{"compound": "Tl2AsF5", "space_group": "Cm", "method": "r2SCAN+rVV10", "cell volume per atom [Å³/atom]": 17.1}